Computed values

## amorphous HfO2 with 6.7 OH per nm², dimethylbis(methylcyclopentadienyl)hafnium adsorbed on a full inhibitor layer of (dimethylamino)trimethylsilane (bound by SiMe3(NMe2) + H* → SiC3H9* + C2H7N; 2.5 per nm²), less one molecule per cell,, 1.19 nm² cell, gas at 10 Pa
transition-state theory on r²SCAN+rVV10 results
remark: not checked against measurements; one patch of a glass that a learned potential made; with estimated vibrations
log10 of the equilibrium fractional coverage by the intact molecule, ignoring reactions (250 °C): -5.2

## W(110) (clean surface), tetrakis(dimethylamido)molybdenum adsorbed on a full inhibitor layer of butanethiol (bound by BuSH → C4H9* + S* + ½ H2; 2.7 per nm²), 1.48 nm² periodic slab, gas held at 10 Pa
transition-state theory on rev-vdW-DF2//r²SCAN+rVV10 results
remark: not checked against measurements; with estimated vibrations
log10 of the equilibrium fractional coverage by the intact molecule, ignoring reactions (250 °C): -7.1

## amorphous Ta<sub>2</sub>O<sub>5</sub> with 4.7×10¹⁴ OH/cm², tricarbonyl(trimethylenemethane)ruthenium adsorbed on a full inhibitor layer of butanethiol (bound by BuSH + OH* → C4H9S* + H2O; 3.1 per nm²), 1.27 nm² periodic slab, gas held at 10 Pa
transition-state theory on rev-vdW-DF2//r²SCAN+rVV10 results
remark: not checked against measurements; one patch of a glass that a learned potential made; the slab has a lower form; with estimated vibrations
log10 of the equilibrium fractional coverage by the intact molecule, ignoring reactions (250 °C): -9.1

## amorphous Si2N2O with 1.7 NH2, 3.4 OH and 3.4 NH per nm², RuO4 adsorbed, 1.18 nm² cell, gas at 10 Pa
transition-state theory on r²SCAN+rVV10 results
remark: not checked against measurements; an electron probably moves on adsorption; one patch of a glass that a learned potential made; the slab has a lower form
log10 of the equilibrium fractional coverage by the intact molecule, ignoring reactions (250 °C): -6.6

## Cu(111) (clean surface), methoxo(methyl)bis(methylcyclopentadienyl)hafnium adsorbed on a full inhibitor layer of pyridine (bound by pyridine → C5H4N* + ½ H2; 4.7 per nm²), 1.48 nm² periodic slab, gas held at 10 Pa
transition-state theory on optB88-vdW//r²SCAN+rVV10 results
remark: not checked against measurements; with estimated vibrations
log10 of the equilibrium fractional coverage by the intact molecule, ignoring reactions (250 °C): -7.3

## amorphous InGaZnO4 with 6.9 OH per nm², bis(ethylcyclopentadienyl)ruthenium adsorbed on a full inhibitor layer of (dimethylamino)trimethylsilane (bound by SiMe3(NMe2) + H* → SiC3H9* + C2H7N; 3.4 per nm²), less one molecule per cell,, 1.16 nm² cell, gas at 10 Pa
transition-state theory on r²SCAN+rVV10 results
remark: not checked against measurements; one patch of a glass that a learned potential made; the slab has a lower form; with estimated vibrations
log10 of the equilibrium fractional coverage by the intact molecule, ignoring reactions (250 °C): -8.1

## amorphous SiO<sub>2</sub> with 4.1×10¹⁴ OH/cm², methoxo(methyl)bis(methylcyclopentadienyl)hafnium adsorbed on a full inhibitor layer of (dimethylamino)trimethylsilane (bound by SiMe3(NMe2) + H* → SiC3H9* + C2H7N; 2.8 per nm²), 1.45 nm² periodic slab, gas held at 10 Pa
transition-state theory on optB88-vdW//r²SCAN+rVV10 results
remark: not checked against measurements; one patch of a glass that a learned potential made; the slab has a lower form; with estimated vibrations
log10 of the equilibrium fractional coverage by the intact molecule, ignoring reactions (250 °C): -6.4

## amorphous Si3N4 with 4.3 NH2 and 4.3 NH per nm², WF6 adsorbed on a full inhibitor layer of acetic acid (bound by AcOH + NH2* → C2H3O2* + NH3; 4.3 per nm²), less one molecule per cell,, 1.16 nm² cell, gas at 10 Pa
transition-state theory on r²SCAN+rVV10 results
remark: not checked against measurements; one patch of a glass that a learned potential made; the slab has a lower form; with estimated vibrations
log10 of the equilibrium fractional coverage by the intact molecule, ignoring reactions (400 °C): -7.2

## bare TiN(100), (cyclopentadienyl)trimethoxohafnium adsorbed, 1.16 nm² cell, gas at 10 Pa
transition-state theory on optB88-vdW//r²SCAN+rVV10 results
remark: not checked against measurements; crowded by its periodic images
log10 of the equilibrium fractional coverage by the intact molecule, ignoring reactions (250 °C): 0.0

## AlN(0001) with 3/4 ML NH<sub>2</sub> and 1/4 ML NH<sub>3</sub> on the top-layer Al atoms, tetraisopropoxohafnium adsorbed, 1.00 nm² periodic slab, gas held at 10 Pa
transition-state theory on optB88-vdW//r²SCAN+rVV10 results
remark: not checked against measurements; crowded by its periodic images; the polar slab has an unscreened field
log10 of the equilibrium fractional coverage by the intact molecule, ignoring reactions (250 °C): -2.0

## bare cubic TaN(100), distorted, H2 adsorbed, 1.54 nm² periodic slab, gas held at 10 Pa
transition-state theory on r²SCAN+rVV10 results
remark: not checked against measurements; a structure isn't fully relaxed; the ideal slab's distortion is peculiar to this cell
log10 of the equilibrium fractional coverage by the intact molecule, ignoring reactions (250 °C): -8.3

## amorphous TiO<sub>2</sub> with 4.1×10¹⁴ OH/cm², bis(ethylcyclopentadienyl)ruthenium adsorbed on a full inhibitor layer of pyridine (bound by pyridine + H* → C5H6N*; 1.4 per nm²), 1.46 nm² periodic slab, gas held at 10 Pa
transition-state theory on r²SCAN+rVV10 results
remark: not checked against measurements; one patch of a glass that a learned potential made; the reference layer relaxed to a lower form; with estimated vibrations
log10 of the equilibrium fractional coverage by the intact molecule, ignoring reactions (250 °C): -5.8